First-principles data

Formula, System, Method, Remark, O 1s BE shift (initial state only) vs. mean O BE of the defect-free film [eV], Initial-state O 1s core-level binding energy shift relative to the same atom in the defect-free structure [eV]
amorphous InGaZnO4 (cooled at 270 K/ps), "O atom (bonded to 2 In and 1 Zn; 2.28 Å from the defect) at an O vacancy holding one H (charge +1; as H on metal; the missing O was bonded to 1 In and 3 Zn; nearest metals Zn at 1.9 Å, Zn at 2.3 Å, In at 2.6 Å, Zn at 2.9 Å and Ga at 3.2 Å)", r²SCAN, "not checked against measurements; a learned potential made the glass; includes a lasting rearrangement of the glass; without the cell's charged background, about 0.2 eV higher per unit of positive charge; with the core hole its sign may differ", -0.06, 0.43